Calculated properties

| Compound | Method | Remark | Molar enthalpy of reaction at 298 K [kJ mol⁻¹] |
|---|---|---|---|
| the gas-phase reaction SiCl3OC(CH3)(CHC(CH3)(O)) → CH3CCC(CH3)O + SiCl3OH | CCSD(T)//PBE0-D3(BJ) | not checked against measurements | 124.3 |